Calculated properties

compound & space group & case & method & result \\
\hline
intermetallic CaZrPd4Bi2 & R-3m, No. 166 & +1.5% biaxial strain in the (0001) plane, other dimensions held & PBE & density of states within about 0.2 eV of the Fermi level 0.262 states/eV per atom \\
L12 NbRu3 & Pm-3m & at 10 GPa & r2SCAN+rVV10 & density of states within about 0.2 eV of the Fermi level 0.995 states/eV per atom; mean Fermi velocity 5.407 10⁵ m/s \\